Computed values

| Formula | Space group | Case | Theory | Remark | Result |
|---|---|---|---|---|---|
| baddeleyite-type hafnia | - | C_O defect, O site surrounded by 3 Hf atoms averaging 2.08 Å away, m_tot(q = +5) = 1 μB, m_tot(q = +4) = 0 μB | HSE06 | it has rearranged away from the named sites; one charge is never the lowest (negative U); such energies were too low in their lab check | vertical emission energy for radiative electron capture at charge state +5 1.41 eV |
| 4H-silicon carbide | - | Cd_Si defect, at the h site of Si, total magnetic moment 1 μ_B for q = -1 and 0 μ_B for q = -2 | r2SCAN | such energies were too low in their lab check | vertical emission energy for radiative electron capture at charge state -1 1.19 eV; vertical electron photoionization energy of the defect in charge state -2 1.68 eV; classical (Franck-Condon) emission energy for radiative hole capture at charge -2 0.93 eV; vertical optical ionization energy, hole to the valence band, initial charge state -1 1.42 eV |
| alpha-quartz SiO2 | P3221 | vacancy of O next to a vacancy of Si, net spin 1 μB at charge +1 and 0 μB at charge 0 | r2SCAN | one charge is never the lowest (negative U); such energies were too low in their lab check | vertical emission energy for radiative electron capture at charge state +1 4.30 eV; vertical optical ionization energy, hole to the valence band, initial charge state +1 2.31 eV |
| beta-silicon nitride | #176 | Pt_Si defect, overall spin moment 0 μB when the defect charge is 0, 1 μB when it is -1 | DD-r²SCAN | a lower electronic state was found; such values missed their lab check | vertical emission energy for radiative electron capture at charge state 0 3.67 eV; vertical electron photoionization energy of the defect in charge state -1 5.33 eV; classical (Franck-Condon) emission energy for radiative hole capture at charge -1 1.62 eV; vertical optical ionization energy, hole to the valence band, initial charge state 0 3.28 eV |
| diamond cubic silicon | - | Co_Si defect, overall spin moment 1 μB when the defect charge is 0, 2 μB when it is -1 | r2SCAN | may be a broken-symmetry spin state; such energies were too low in their lab check | vertical emission energy for radiative electron capture at charge state 0 0.19 eV; vertical electron photoionization energy of the defect in charge state -1 0.36 eV; classical (Franck-Condon) emission energy for radiative hole capture at charge -1 0.41 eV; vertical optical ionization energy, hole to the valence band, initial charge state 0 0.59 eV |